We ran LAK on r²SCAN geometries on an O atom (bonded to 2 In and 1 Ga; 3.39 Å from the defect) at interstitial H (charge +1; as a hydroxyl; nearest metals In at 2.6 Å, Ga at 2.7 Å, In at 2.7 Å, In at 2.9 Å and In at 3.0 Å) in a-In–Ga–Zn–O with cation ratio In:Ga:Zn = 3:1:1 (remark: such values missed their lab check; a learned potential made the glass) and found that its ¹⁷O quadrupole coupling C_Q (eQV_zz/h) is 2.20 MHz.

When an O atom (bonded to 1 In and 2 Ga; 2.86 Å from the defect) at an O vacancy holding two H (charge 0; as two H on metals; the missing O was bonded to 2 Ga and 1 Zn; nearest metals Zn at 1.7 Å, Ga at 1.9 Å, Ga at 2.1 Å, Ga at 3.1 Å and Zn at 3.3 Å) in a-In–Ga–Zn–O with cation ratio In:Ga:Zn = 1:2:1 is calculated with r2SCAN (remark: such values missed their lab check; a learned potential made the glass), the ¹⁷O quadrupole coupling C_Q (eQV_zz/h) is 5.49 MHz and the asymmetry parameter η of the electric field gradient tensor is 0.64.

When an O atom (bonded to 3 In and 1 Ga; 3.71 Å from the defect) at interstitial H (charge +1; as a hydroxyl; nearest metals In at 2.6 Å, Ga at 2.6 Å, Ga at 2.7 Å, In at 2.9 Å and In at 2.9 Å) in indium gallium oxide (amorphous, 3 In per 1 Ga) is calculated with r2SCAN (remark: such values missed their lab check; a learned potential made the glass), the ¹⁷O quadrupole coupling C_Q (eQV_zz/h) is -2.79 MHz and the asymmetry parameter η of the electric field gradient tensor is 0.33.

When an O atom (bonded to 3 Ga; 2.80 Å from the defect) at an O vacancy (charge +2; the missing O was bonded to 2 Ga and 1 Zn; nearest metals Ga at 2.0 Å, Zn at 2.2 Å, Ga at 2.2 Å, Ga at 2.9 Å and Ga at 2.9 Å) in a-In–Ga–Zn–O with cation ratio In:Ga:Zn = 1:3:2 is calculated with LAK on r²SCAN geometries (remark: such values missed their lab check; a learned potential made the glass), the ¹⁷O quadrupole coupling C_Q (eQV_zz/h) is 5.26 MHz.

When an O atom (bonded to 1 In and 2 Ga; 3.69 Å from the defect) at interstitial H (charge -1; as a hydroxyl; nearest metals Ga at 2.2 Å, Ga at 2.3 Å, In at 2.7 Å, Ga at 3.3 Å and Ga at 3.6 Å) in indium gallium oxide (amorphous, 1 In per 5 Ga) is calculated with HSE06 on r²SCAN geometries (remark: such values missed their lab check; a learned potential made the glass; the structure isn't a minimum in HSE06; it may ionize in a larger cell; metals trap two of the electrons, and in HSE06 such forms are almost never as stable as charge +1), the ¹⁷O quadrupole coupling C_Q (eQV_zz/h) is 4.22 MHz.

When an O atom (bonded to 3 Ga; 2.79 Å from the defect) at an O vacancy (charge 0; the missing O was bonded to 3 Ga; nearest metals Ga at 1.6 Å, Ga at 1.7 Å, Ga at 2.3 Å, Ga at 2.9 Å and Ga at 3.1 Å) in amorphous In-Ga oxide (In:Ga = 1:2) is calculated with LAK on r²SCAN geometries (remark: such values missed their lab check; a learned potential made the glass), the ¹⁷O quadrupole coupling C_Q (eQV_zz/h) is 5.23 MHz.

When an O atom (bonded to 1 In and 3 Zn; 3.73 Å from the defect) at an O vacancy with one H 2.5 Å away (charge -1; as H on metal; the missing O was bonded to 1 In and 3 Zn; the metals nearest to the vacant site are Zn at 1.5 Å, Zn at 1.7 Å, In at 2.1 Å, Zn at 2.1 Å and Zn at 3.1 Å) in indium zinc oxide (amorphous, 1 In per 3 Zn) is calculated with HSE06 on r²SCAN geometries (remark: such values missed their lab check; a learned potential made the glass; it may ionize in a larger cell; metals trap two of the electrons, and in HSE06 such forms are almost never as stable as charge +1), the ¹⁷O quadrupole coupling C_Q (eQV_zz/h) is 3.40 MHz.

We ran HSE06 on r²SCAN geometries on an O atom (bonded to 1 In and 2 Ga at 1.99 to 2.11 Å) in amorphous In-Ga-Zn oxide (In:Ga:Zn = 1:4:1) (defect-free, quenched sample 8) (remark: such values missed their lab check; a learned potential made the glass) and found that its ¹⁷O quadrupole coupling C_Q (eQV_zz/h) is 3.53 MHz.

When an O atom (bonded to 2 Ga and 2 Zn at 1.85 to 2.09 Å) in amorphous Ga-Zn oxide (Ga:Zn = 1:1) (defect-free, quenched sample 4) is calculated with r2SCAN (remark: such values missed their lab check; a learned potential made the glass), the ¹⁷O quadrupole coupling C_Q (eQV_zz/h) is -3.07 MHz and the asymmetry parameter η of the electric field gradient tensor is 0.63.

We ran HSE06 on r²SCAN geometries on an O atom (bonded to 4 Zn; 3.42 Å from the defect) at interstitial H (charge -1; as a hydroxyl; nearest metals Zn at 2.2 Å, Zn at 2.3 Å, Zn at 2.4 Å, Zn at 2.4 Å and Zn at 2.5 Å) in amorphous In-Zn oxide (In:Zn = 1:5) (remark: such values missed their lab check; a learned potential made the glass; metals trap two of the electrons, and in HSE06 such forms are almost never as stable as charge +1; includes a lasting rearrangement of the glass) and found that its ¹⁷O quadrupole coupling C_Q (eQV_zz/h) is 2.26 MHz.

When an O atom (bonded to 3 Ga; 3.31 Å from the defect) at an O vacancy (charge +2; the missing O was bonded to 1 In and 1 Ga; nearest metals In at 2.3 Å, Zn at 2.9 Å, Ga at 3.1 Å, In at 3.2 Å and In at 3.3 Å) in amorphous InGaZnO4 (cooled at 3 K/ps) is calculated with r2SCAN (remark: such values missed their lab check; a learned potential made the glass; includes a lasting rearrangement of the glass), the ¹⁷O quadrupole coupling C_Q (eQV_zz/h) is 4.37 MHz and the asymmetry parameter η of the electric field gradient tensor is 0.39.

We ran r2SCAN on an O atom (bonded to 2 In and 1 Ga; 3.18 Å from the defect) at an O vacancy (charge +2; the missing O was bonded to 1 In and 2 Ga; nearest metals Ga at 1.8 Å, Ga at 2.3 Å, In at 2.5 Å, In at 3.1 Å and In at 3.4 Å) in indium gallium oxide (amorphous, 1 In per 1 Ga) (remark: such values missed their lab check; a learned potential made the glass; the sign means little, as η is near 1) and found that its ¹⁷O quadrupole coupling C_Q (eQV_zz/h) is -4.52 MHz and its asymmetry parameter η of the electric field gradient tensor is 0.90.

We ran HSE06 on r²SCAN geometries on an O atom (bonded to 2 In and 1 Zn; 2.99 Å from the defect) at an O vacancy holding one H (charge +1; as H on metal; the missing O was bonded to 2 In and 2 Zn; nearest metals Zn at 2.2 Å, Zn at 2.3 Å, In at 2.3 Å, In at 2.6 Å and In at 3.0 Å) in indium zinc oxide (amorphous, 2 In per 1 Zn) (remark: such values missed their lab check; a learned potential made the glass) and found that its ¹⁷O quadrupole coupling C_Q (eQV_zz/h) is 5.52 MHz.

We ran HSE06 on r²SCAN geometries on an O atom (bonded to 1 In and 3 Zn at 1.92 to 2.13 Å) in a-In–Ga–Zn–O with cation ratio In:Ga:Zn = 1:3:6 (quenched sample no. 5, free of defects) (remark: such values missed their lab check; a learned potential made the glass) and found that its ¹⁷O quadrupole coupling C_Q (eQV_zz/h) is -1.96 MHz.

We ran HSE06 on r²SCAN geometries on an O atom (bonded to 1 Ga and 2 Zn; 3.52 Å from the defect) at an O vacancy (charge 0; the missing O was bonded to 1 In, 1 Ga and 2 Zn; nearest metals Ga at 1.6 Å, In at 1.6 Å, Zn at 2.7 Å, Zn at 2.9 Å and Ga at 3.1 Å) in a-In–Ga–Zn–O with cation ratio In:Ga:Zn = 1:1:2 (remark: such values missed their lab check; a learned potential made the glass) and found that its ¹⁷O quadrupole coupling C_Q (eQV_zz/h) is 4.48 MHz.

We ran HSE06 on r²SCAN geometries on an O atom (bonded to 2 In and 2 Ga; 3.65 Å from the defect) at an O vacancy (charge 0; the missing O was bonded to 2 In and 1 Ga; nearest metals Ga at 1.6 Å, In at 2.0 Å, In at 2.6 Å, In at 3.1 Å and In at 3.4 Å) in indium gallium oxide (amorphous, 2 In per 1 Ga) (remark: such values missed their lab check; a learned potential made the glass) and found that its ¹⁷O quadrupole coupling C_Q (eQV_zz/h) is -2.31 MHz.

When an O atom (bonded to 1 Ga and 3 Zn; 2.99 Å from the defect) at interstitial H (charge -1; as a hydroxyl; nearest metals Zn at 2.2 Å, Zn at 2.4 Å, Zn at 2.4 Å, Zn at 2.5 Å and Zn at 2.6 Å) in amorphous Ga-Zn oxide (Ga:Zn = 1:2) is calculated with LAK on r²SCAN geometries (remark: such values missed their lab check; a learned potential made the glass; metals trap two of the electrons, and in HSE06 such forms are almost never as stable as charge +1; includes a lasting rearrangement of the glass), the ¹⁷O quadrupole coupling C_Q (eQV_zz/h) is -2.01 MHz.

We ran r2SCAN on an O atom (bonded to 1 Ga and 2 Zn at 1.87 to 1.91 Å) in gallium zinc oxide (amorphous, 2 Ga per 1 Zn) (quenched sample no. 5, free of defects) (remark: such values missed their lab check; a learned potential made the glass) and found that its ¹⁷O quadrupole coupling C_Q (eQV_zz/h) is 5.55 MHz and its asymmetry parameter η of the electric field gradient tensor is 0.46.

When an O atom (bonded to 1 In and 2 Zn at 1.89 to 2.06 Å) in indium zinc oxide (amorphous, 1 In per 1 Zn) (quenched sample no. 5, free of defects) is calculated with HSE06 on r²SCAN geometries (remark: such values missed their lab check; a learned potential made the glass), the ¹⁷O quadrupole coupling C_Q (eQV_zz/h) is -3.41 MHz.

We ran HSE06 on r²SCAN geometries on an O atom (bonded to 2 Ga and 2 Zn at 1.84 to 2.11 Å) in gallium zinc oxide (amorphous, 5 Ga per 1 Zn) (quenched sample no. 8, free of defects) (remark: such values missed their lab check; a learned potential made the glass) and found that its ¹⁷O quadrupole coupling C_Q (eQV_zz/h) is 2.58 MHz.

When an O atom (bonded to 3 In and 1 Zn; 3.22 Å from the defect) at an O vacancy holding one H (charge -1; as H on metal; the missing O was bonded to 2 In and 2 Zn; nearest metals Zn at 1.8 Å, In at 1.9 Å, In at 1.9 Å, Zn at 2.5 Å and Zn at 3.1 Å) in a-In–Ga–Zn–O with cation ratio In:Ga:Zn = 5:1:6 is calculated with HSE06 on r²SCAN geometries (remark: such values missed their lab check; a learned potential made the glass; the structure isn't a minimum in HSE06; metals trap two of the electrons, and in HSE06 such forms are almost never as stable as charge +1), the ¹⁷O quadrupole coupling C_Q (eQV_zz/h) is 2.52 MHz.

We ran r2SCAN on an O atom (bonded to 3 In; 2.86 Å from the defect) at an O vacancy holding one H (charge +1; as H on metal; the missing O was bonded to 2 In, 1 Ga and 1 Zn; nearest metals Ga at 2.1 Å, In at 2.2 Å, Zn at 2.3 Å, In at 2.9 Å and Ga at 3.5 Å) in a-In–Ga–Zn–O with cation ratio In:Ga:Zn = 2:3:1 (remark: such values missed their lab check; a learned potential made the glass) and found that its ¹⁷O quadrupole coupling C_Q (eQV_zz/h) is 4.94 MHz and its asymmetry parameter η of the electric field gradient tensor is 0.49.

When an O atom (bonded to 1 In, 1 Ga and 1 Zn; 2.84 Å from the defect) at interstitial H (charge -1; as a hydroxyl; nearest metals Zn at 2.4 Å, Ga at 2.4 Å, Zn at 2.4 Å, Zn at 2.7 Å and Ga at 3.1 Å) in amorphous In-Ga-Zn oxide (In:Ga:Zn = 2:1:3) is calculated with HSE06 on r²SCAN geometries (remark: such values missed their lab check; a learned potential made the glass; it may ionize in a larger cell; metals trap two of the electrons, and in HSE06 such forms are almost never as stable as charge +1), the ¹⁷O quadrupole coupling C_Q (eQV_zz/h) is 5.35 MHz.

We ran r2SCAN on an O atom (bonded to 2 In and 1 Zn at 1.89 to 2.09 Å) in indium zinc oxide (amorphous, 5 In per 1 Zn) (quenched sample no. 5, free of defects) (remark: such values missed their lab check; a learned potential made the glass) and found that its ¹⁷O quadrupole coupling C_Q (eQV_zz/h) is 5.37 MHz and its asymmetry parameter η of the electric field gradient tensor is 0.50.

We ran r2SCAN on an O atom (bonded to 1 In and 3 Zn at 1.96 to 2.09 Å) in amorphous In-Zn oxide (In:Zn = 1:2) (defect-free, quenched sample 7) (remark: such values missed their lab check; a learned potential made the glass) and found that its ¹⁷O quadrupole coupling C_Q (eQV_zz/h) is -1.62 MHz and its asymmetry parameter η of the electric field gradient tensor is 0.80.

We ran LAK on r²SCAN geometries on an O atom (bonded to 3 In; 3.19 Å from the defect) at interstitial H (charge +1; as a hydroxyl; nearest metals In at 2.5 Å, In at 2.5 Å, Ga at 2.5 Å, Ga at 2.5 Å and In at 2.9 Å) in a-In–Ga–Zn–O with cation ratio In:Ga:Zn = 2:1:1 (remark: such values missed their lab check; a learned potential made the glass) and found that its ¹⁷O quadrupole coupling C_Q (eQV_zz/h) is 5.24 MHz.

When an O atom (bonded to 1 Ga and 2 Zn; 3.02 Å from the defect) at an O vacancy (charge 0; the missing O was bonded to 1 In and 3 Zn; nearest metals Zn at 1.5 Å, In at 1.9 Å, Zn at 2.3 Å, Zn at 2.5 Å and Zn at 3.7 Å) in a-In–Ga–Zn–O with cation ratio In:Ga:Zn = 2:1:2 is calculated with LAK on r²SCAN geometries (remark: such values missed their lab check; a learned potential made the glass), the ¹⁷O quadrupole coupling C_Q (eQV_zz/h) is 4.66 MHz.

When an O atom (bonded to 4 In; 3.29 Å from the defect) at an O vacancy with one H 2.8 Å away (charge -1; as H on metal; the missing O was bonded to 4 In; the metals nearest to the vacant site are In at 1.8 Å, In at 2.1 Å, In at 2.1 Å, In at 2.6 Å and In at 3.7 Å) in amorphous In₂O₃ is calculated with r2SCAN (remark: such values missed their lab check; a learned potential made the glass; it may ionize in a larger cell; metals trap two of the electrons, and in HSE06 such forms are almost never as stable as charge +1; the sign means little, as η is near 1), the ¹⁷O quadrupole coupling C_Q (eQV_zz/h) is -2.53 MHz and the asymmetry parameter η of the electric field gradient tensor is 0.98.